* Mg3Cd3Te2Se4 [#115], (100) slab: r2SCAN+rVV10 surface energy 0.49 J/m2
* Hf9Zr12N22 [R-3m]: r2SCAN volume 12.2 Å³/atom
* shandite Ni3Pb2S2: r2SCAN formation energy -0.38 eV/atom
* Ba4AsTe2Br [I4/mmm], neutral As vacancy: r2SCAN+rVV10 change of the net moment by a vacancy 0.91 μB
* Y4Ag2Sb [#122]: r2SCAN+rVV10 volume 26.6 Å³/atom
* CuCdZnTe3 [#12], (710) slab: r2SCAN+rVV10 surface energy 0.32 J/m2
* Nb10ZnAl4 [#10], (10-1) slab: r2SCAN surface energy 2.27 J/m2
* MgHgTe2 [P-4m2]: r2SCAN+rVV10 formation energy -0.58 eV/atom